| Formula | Symmetry | Theory | Result | measured |
|---|---|---|---|---|
| rhombohedral Sc2InTe | #166 | r²SCAN | density 5.46 g/cc; energy relative to competing phases 129 meV atom⁻¹; cohesive energy of the solid 4.00 eV/atom; DOS(E_F) 0.47 per eV per atom | - |
| La3ZnO | Imma | r²SCAN | density 6.56 g/cc; energy relative to competing phases 16 meV atom⁻¹; cohesive energy of the solid 4.58 eV/atom; DOS(E_F) 0.64 per eV per atom | - |
| tetragonal Y2SiTe | #141 | r²SCAN | density 5.03 g/cc; energy relative to competing phases 61 meV atom⁻¹; cohesive energy of the solid 5.04 eV/atom; DOS(E_F) 0.12 per eV per atom | - |
| chalcopyrite LiGaSe2 | - | r²SCAN | density 4.17 g/cc; energy relative to competing phases -83 meV atom⁻¹; cohesive energy of the solid 3.43 eV/atom | LiGaSe2 (Pna21): density 4.24 g/cm³ (single crystal, calculated from X-ray cell) |